First-principles data

At the LAK on r²SCAN geometries level, an O atom (bonded to 1 In, 1 Ga and 2 Zn; 2.47 Å from the defect) at an O vacancy holding two H (charge 0; as two H on metals; the missing O was bonded to 4 In; nearest metals In at 2.1 Å, In at 2.3 Å, In at 2.3 Å, In at 2.5 Å and Zn at 3.5 Å) in reduced-density amorphous InGaZnO₄ (ρ = 5.53 g cm⁻³) (remark: such values missed their lab check; a learned potential made the glass; the structure isn't a minimum in HSE06) shows a ¹⁷O C_Q of 3.08 MHz.